First-principles data

Task: estimate the r²SCAN result for a neutral missing sulfur atom in zinc-blende ZnS (F-43m) (S-rich).
Answer: unrelaxed formation energy E_f 4.59 eV and total magnetic moment change ΔM 0.0 Bohr magnetons

Q: What does HSE06 give for Sn on Bi's site in Bi2MgO6 (P42/mnm) (remark: further charges may be stable)?
A: The (0/-) CTL above the VBM is 0.64 eV and the (0/-) CTL below the CBM is 0.40 eV.

Q: What does RPA+ on r²SCAN's orbitals give for migration of the palladium interstitial in 4H-SiC (neutral charge state) (remark: this method missed its lab check)?
A: The barrier height for (0 0 1) in-plane migration is 0.87 eV.

Q: What does HSE06 give for Ca on Ga's site next to Sc on Ga's site in wurtzite GaN (P63mc)?
A: The E_bind (> 0 is attractive) for Ca(Ga)^{+} + Sc(Ga)^{0} ⇌ (Ca(Ga)-Sc(Ga))^{+} is 0.04 eV, the E_bind (> 0 is attractive) for Ca(Ga)^{0} + Sc(Ga)^{0} ⇌ (Ca(Ga)-Sc(Ga))^{0} is 0.01 eV and the E_bind (> 0 is attractive) for Ca(Ga)^{-} + Sc(Ga)^{0} ⇌ (Ca(Ga)-Sc(Ga))^{-} is 0.02 eV.

Q: What does r²SCAN+rVV10 give for an electron trapped by its own lattice distortion in Cu2Ga2Te3S (C2) (remark: no self-trapped carrier was found)?
A: The polaron stabilization energy is 0.00 eV.

Task: estimate the r²SCAN result for a (100) slab of MgV2O6 (Amm2) (terminated by half a layer of VO, with 2 O beneath, from the bulk band edges).
Answer: E_vac − E_VBM 8.38 eV

Q: What does DD-RSH-CAM give for a nitrogen dopant on an antimony site in Zr2Pt2GaSb (I-42d)?
A: The (3-/4-) CTL above the VBM is 1.20 eV and the (3-/4-) CTL below the CBM is 0.02 eV.

Q: What does r²SCAN give for a (101) slab of BaLaCuS3 (Pnma) (Ba-terminated, with S, S and S beneath, from the bulk band edges)?
A: The E_vac − E_VBM is 3.25 eV.

Q: What does HSE06 give for a fluorine dopant on an oxygen site in tetragonal BaTiO3 (site 1b at 0.5 0.5 0.04) (remark: further charges may be stable; By its imaginary polar vibration the perfect crystal would distort at 0 K, and these numbers are for the undistorted form)?
A: The emission FWHM at room temperature for hole capture in charge state 0 is 0.60 eV.

Task: estimate the r²SCAN with HSE06 band edges result for a carbon dopant on an oxygen site in Mg3WO6 (R-3) (site 18f at 0.02 0.19 0.89, in the growth that favours it most) (remark: further charges may be stable).
Answer: defect formation energy at the valence band maximum (q = +4) -7.00 eV, defect formation energy at the valence band maximum (q = +3) -3.96 eV, defect formation energy at the valence band maximum (q = +2) -1.14 eV, defect formation energy at the valence band maximum (q = +1) 1.74 eV, defect formation energy at the valence band maximum (q = 0) 5.12 eV and defect formation energy at the valence band maximum (q = -1) 8.63 eV

Task: estimate the r²SCAN with HSE06 band edges result for antisite selenium on the fluorine sublattice in 4M-YSeF (site 2e at 0.55 0.25 0.04, in the growth that favours it most).
Answer: defect formation energy at the valence band maximum (q = +1) 0.84 eV and defect formation energy at the valence band maximum (q = -1) 3.36 eV

Task: estimate the r²SCAN with HSE06 band edges result for interstitial sulfur in ε-In2S3 (remark: further charges may be stable).
Answer: zero-phonon line (ZPL) for electron capture at q = +3 0.78 eV, Franck–Condon shift for electron capture at charge +3 0.39 eV, vertical emission energy for radiative electron capture by the +3 state 0.39 eV and spectral width of the emission at room temperature (e⁻ capture, initial q = +3) 0.35 eV

As measured, Ni3Al (Pm-3m) has a saturation moment per atom of 0.0563 μB (magnetization measurement).
Task: estimate the r²SCAN result for γ′-Ni3Al (Pm-3m).
Answer: magnetic moment per atom 0.23 Bohr magnetons per atom

Task: estimate the r²SCAN+rVV10 result for a (110) slab of cubic antiperovskite Sr3BiN (terminated by half a layer of Sr, with SrBiN beneath) (remark: The ionisation energy lies outside the usual range, so it may be wrong).
Answer: displacement of surface strontium atoms away from the middle of the slab -0.44 angstrom

Task: estimate the r²SCAN result for an aluminum dopant on a titanium site next to hydrogen in an interstitial position in anatase TiO2 (I41/amd).
Answer: E_bind (> 0 is attractive) for Al(Ti)^{0} + H(i)^{+} ⇌ (Al(Ti)-H(i))^{+} 0.13 eV and E_bind (> 0 is attractive) for Al(Ti)^{-} + H(i)^{+} ⇌ (Al(Ti)-H(i))^{0} 0.22 eV

Q: What does r²SCAN+rVV10 with HSE06 band edges give for P on In's site in In7GaP8 (F-43m) (site 4a at 0 0 0) (remark: further charges may be stable)?
A: The unpaired electron count at charge +2 is 0.00, the unpaired electron count at charge +1 is 1 and the unpaired electron count at charge 0 is 0.00.

Q: What does HSE06 give for a (100) slab of PtSnSe (Pca21) (SnSe-terminated, with 2 Pt beneath, from the bulk band edges)?
A: The electron affinity is 4.62 eV.

Q: What does r²SCAN+rVV10 give for a (10-11) slab of Bi8Te3 (R-3m) (Te-terminated, with Bi, Bi and Bi beneath)?
A: The work function φ is 4.34 eV.

Task: estimate the HSE06 result for I on Se's site in In6Se7 (P21/m) (site 2e at 0.16 0.25 0.49) (remark: further charges may be stable).
Answer: (+/0) CTL above the VBM 0.31 eV and (+/0) CTL below the CBM 0.00 eV

Q: What does r²SCAN+rVV10 give for the (110) surface of C16H12CoN6S2 (C2/c) (ending in S over H and CH2)?
A: The filled surface-state position with respect to the VB maximum is 0.17 eV and the scalar surface stress ½ Tr f (positive if tensile) is 0.0 N/m.

Task: estimate the r²SCAN result for a (10-12) slab of TlScMo2O8 (P-3m1) (O-terminated, with O beneath, from the bulk band edges).
Answer: electron affinity 4.12 eV

Q: What does r²SCAN give for a neutral missing magnesium atom in MgZn2O3 (Cc) (Mg-rich)?
A: The unrelaxed formation energy E_f is 9.33 eV and the total magnetic moment change ΔM is 2 Bohr magnetons.

Task: estimate the r²SCAN with HSE06 band edges result for a lithium dopant on a magnesium site in chalcopyrite MgSnP2 (in the growth that favours it most).
Answer: defect formation energy at the valence band maximum (q = +1) 1.92 eV, defect formation energy at the valence band maximum (q = 0) 1.72 eV and defect formation energy at the valence band maximum (q = -1) 1.81 eV

Task: estimate the r²SCAN result for a (100) slab of half-Heusler YPdBi (F-43m) (terminated by half a layer of Pd, with YBi beneath).
Answer: scalar surface stress ½ Tr f (positive if tensile) 0.7 N/m